Calculated properties

Crystal & Space group & System & Method & Result \\
\hline
Sc5C3N & P63mc & +4.5% shear strain between [0001] and [1-100] & PBEsol & energy relative to the unstrained cell 2.683 meV/atom; shear stress 1.591 GPa \\
Pt$_3$Ti$_3$GeSi$_2$ & Imm2, no. 44 & - & r2SCAN & hole mass (harmonic mean over directions) 0.675 m_e \\
TaBiSrBaO$_6$ & R3, no. 146 & - & r2SCAN & volume 15.4 Å³ per atom \\
In2S3 & C2/c & - & r2SCAN & energy relative to the C2/m structure 54.74 meV/atom \\